{"compound": "hcp zinc", "space_group": "P63/mmc, No. 194", "system": "(0001) facet, 14.8 Å thick film", "method": "PBE+D3(BJ)", "surface energy [J/m²]": 0.81, "lab value": "surface energy 0.575 J/m² (hcp, single crystal, (0001) face, cleavage)"}